Computed values

compound  symmetry  system  theory  remark  result
baddeleyite-type HfO2  -  C replacing O next to W replacing Hf, charge 0, on the O site with 3 Hf at 2.04 to 2.14 Å  r2SCAN  such values missed their lab check  initial-state contribution to the O 1s XPS binding-energy shift from the pristine crystal, averaged over 2 atoms 2.2 Å from the defect centre 0.35 eV; O 1s initial-state CLS (binding-energy scale, perfect-crystal reference) of one atom at a distance of 2.3 Å from the defect centre 0.14 eV; O 1s initial-state CLS (binding-energy scale, perfect-crystal reference) of one atom at a distance of 2.5 Å from the defect centre 0.33 eV; O 1s initial-state CLS (binding-energy scale, perfect-crystal reference) of one atom at a distance of 2.7 Å from the defect centre 0.19 eV; initial-state contribution to the O 1s XPS binding-energy shift from the pristine crystal, averaged over 2 atoms 3.2 Å from the defect centre 0.01 eV; O 1s initial-state CLS (binding-energy scale, perfect-crystal reference) of one atom at a distance of 3.3 Å from the defect centre -0.25 eV
monoclinic ZrO2  P21/c  C on O's site next to Ga on Zr's site, charge -3, on the O site with 4 Zr at 2.15 to 2.27 Å  r2SCAN  such values missed their lab check  O 1s initial-state CLS (binding-energy scale, perfect-crystal reference) of one atom at a distance of 2.3 Å from the defect centre -0.52 eV; O 1s initial-state CLS (binding-energy scale, perfect-crystal reference) of one atom at a distance of 2.5 Å from the defect centre -0.89 eV; initial-state O 1s ΔBE referenced to the defect-free host (1 atom, distance to defect center 2.6 Å, algebraic minimum over 2 nonequivalent sites at that distance) -1.16 eV; O 1s BE shift vs. defect-free bulk in the initial-state approximation (single atom 2.6 Å from the defect centre, higher-valued of 2 environments at this distance) -0.52 eV; initial-state O 1s ΔBE referenced to the defect-free host (1 atom, distance to defect center 3.0 Å, algebraic minimum over 2 nonequivalent sites at that distance) -0.99 eV; O 1s BE shift vs. defect-free bulk in the initial-state approximation (single atom 3.0 Å from the defect centre, higher-valued of 2 environments at this distance) -0.49 eV